## pristine Si(100) in the p(2×2) asymmetric-dimer structure, one impact of a neutral 5 eV Cl atom, θ = 0° from the surface normal, impact parameter b = 1.79 Å (Si, top layer) and 0.84 Å (Si, depth 1.4 Å), T_slab = 0 K, depth = 0 at the topmost host atom, negative above
r2SCAN molecular dynamics results
remark: one trajectory, not a mean
slab kinetic energy at 59.3 fs: 3.53 eV
slab kinetic energy at 80.6 fs: 3.82 eV
slab kinetic energy at 109.8 fs: 2.18 eV
slab kinetic energy at 151.8 fs: 1.48 eV
slab kinetic energy at 193.8 fs: 3.07 eV
slab kinetic energy at 235.8 fs: 3.84 eV

## clean Pt(111), one impact of a neutral 6.8 eV Xe atom, incidence angle 30° from the surface normal, impact parameters 1.38 and 1.69 Å to two top-layer Pt atoms, slab at 0 K, depth measured from the topmost host atom, positive inward
r2SCAN molecular dynamics results
remark: one trajectory, not a mean
slab kinetic energy at 376.7 fs: 2.28 eV
slab kinetic energy at 418.7 fs: 1.54 eV

## bare W(100), one impact of a neutral 15 eV He atom, incident along the normal, on a line that passes 1.65 Å from W at the top and 1.80 Å from W at the top, slab at 0 K, depths below the host's highest atom, negative above it
r2SCAN molecular dynamics results
remark: one trajectory, not a mean
slab kinetic energy at 76.7 fs: 0.46 eV

## bare (-111)-oriented monoclinic HfO2 surface, one impact of a neutral 25 eV H atom, incident along the normal, aimed at a point 0.1 Å from the highest Hf atom, on a line that passes 1.69 Å from O at the top and 0.10 Å from Hf 0.9 Å below the top, slab at 0 K, depths below the host's highest atom, negative above it
r2SCAN molecular dynamics results
remark: one trajectory, not a mean
slab kinetic energy at 5.7 fs: 0.47 eV
slab kinetic energy at 6.6 fs: 0.56 eV
slab kinetic energy at 7.6 fs: 0.56 eV
slab kinetic energy at 8.5 fs: 0.56 eV
slab kinetic energy at 9.4 fs: 0.55 eV
slab kinetic energy at 49.6 fs: 0.20 eV

## amorphous Si3N4 bearing fluorine and NH in a rearranged geometry, one impact of a neutral 25 eV Ar atom, perpendicular impact on a slab at 0 K, lateral offsets of 0.33 Å from H lying 1.0 Å below the uppermost host atom and 0.78 Å from N lying 1.8 Å below it, depth negative above that atom
r2SCAN molecular dynamics results
remark: the total energy wasn't well conserved; one trajectory, not a mean; a learned potential made the glass
slab kinetic energy at 37.5 fs: 8.11 eV
slab kinetic energy at 49.7 fs: 10.99 eV
slab kinetic energy at 82 fs: 7.87 eV
slab kinetic energy at 161.3 fs: 9.21 eV
slab kinetic energy at 227.8 fs: 8.93 eV
slab kinetic energy at 271.7 fs: 8.08 eV

## graphite(0001), one impact of a neutral 56 eV Ar atom, incident along the normal, on a line that passes 0.70 Å from C at the top and 0.72 Å from C at the top, slab at 0 K, depths below the host's highest atom, negative above it
r2SCAN molecular dynamics results
remark: the total energy wasn't well conserved; one trajectory, not a mean
slab kinetic energy at 0.8 fs: 0.00 eV
slab kinetic energy at 4.7 fs: 0.00 eV
slab kinetic energy at 8.7 fs: 0.05 eV
slab kinetic energy at 13 fs: 1.21 eV
slab kinetic energy at 17 fs: 7.95 eV
slab kinetic energy at 18.2 fs: 11.63 eV

## clean Ru(0001), one impact of a neutral 15 eV Ar atom, impact along the surface normal, target point offset 0.1 Å from the center of the largest top-layer opening, initial lateral distances 1.46 and 1.58 Å to top Ru atoms, substrate temperature 0 K, depths referenced to the highest host atom, positive inward
r2SCAN molecular dynamics results
remark: one trajectory, not a mean
slab kinetic energy at 1.3 fs: 0.00 eV
slab kinetic energy at 8.9 fs: 0.00 eV
slab kinetic energy at 16.6 fs: 0.00 eV
slab kinetic energy at 24.4 fs: 0.01 eV
slab kinetic energy at 33.1 fs: 0.17 eV
slab kinetic energy at 39.9 fs: 1.20 eV